Calculated properties

Task: estimate the PET-OMAD-S (machine-learned potential) result for the (110) surface of SrMg4 (I4/m) (10.2 Å film).
Answer: specific surface energy 0.6 J m-2

Q: What does HSE06 hybrid DFT give for the (100) surface of ZrMoGe (Pnma) (7.0 Å film) (remark: doubtful: it includes the strain energy of another functional's geometry)?
A: The specific surface energy is 2.9 J m-2.

Q: What does DFT (PBEsol) give for Au2Zn3(100) (Fdd2, #43) (9.2 Å thin film)?
A: The specific surface energy is 0.9 J m-2.

Q: What does DFT (PBEsol) give for the (100) surface of RaBiO2I (Cmcm) (9.2 Å film)?
A: The specific surface energy is 0.9 J m-2.

Q: What does r2SCAN meta-GGA give for the (110) surface of Rb2NaRuF6 (Fm-3m) (9.0 Å film) (remark: doubtful: the reference from which the result counts may be unsound)?
A: The specific surface energy is 0.4 J m-2.

Task: estimate the SevenNet-l3i5 (machine-learned potential) result for Nb4CoAs(101) (P4/mcc, #124) (3.9 Å thin film).
Answer: specific surface energy 1.6 J m-2

Task: estimate the vdW-DF2 result for Pt3Al2(10-11) (P63/mmc, #194) (8.8 Å thin film) (remark: doubtful: it includes the strain energy of another functional's geometry).
Answer: specific surface energy 1.1 J m-2

Task: estimate the r2SCAN meta-GGA result for the (110) surface of Ta3W2Mo (P4/mmm) (6.8 Å film).
Answer: specific surface energy 3.1 J m-2

Q: What does HSE06 hybrid DFT give for the (010) surface of Sr2YTaO6 (P21/c) (5.9 Å film)?
A: The specific surface energy is 1.1 J m-2.

Task: estimate the r2SCAN meta-GGA result for the (11-20) surface of Ba2Au2SnAs (P-6m2) (9.2 Å film).
Answer: specific surface energy 0.7 J m-2

Q: What does DFT-LDA give for HfZr4Ag(110) (P4/mmm, #123) (8.8 Å thin film) (remark: doubtful: it includes the strain energy of another functional's geometry)?
A: The specific surface energy is 1.8 J m-2.

Q: What does DFT-LDA give for SrScSn(100) (P4/nmm, #129) (11.9 Å thin film) (remark: doubtful: it includes the strain energy of another functional's geometry)?
A: The specific surface energy is 1.0 J m-2.